Compound	Symmetry	Case	Functional	Remark	E_f [eV]
lithium calcium antimonide LiCaSb	Pnma	neutral interstitial Ca, 24-atom cell, from the pure elements	BEEF-vdW	doubtful: it includes the strain energy of another functional's geometry	3.2
Nb4AuZnC2	P-6m2	neutral Nb-on-Au antisite, 32-atom cell, from the pure elements	DFT-PBEsol	-	0.6
Ni2InTe	Pbcm	neutral Te vacancy, 32-atom cell, from the pure elements	MACE-MPA-0 (machine-learned potential)	-	2.5
BeZnSeTe	Pmm2	neutral Be antisite on the Te site, 32-atom cell, from the pure elements	DFT-PBEsol	-	4.1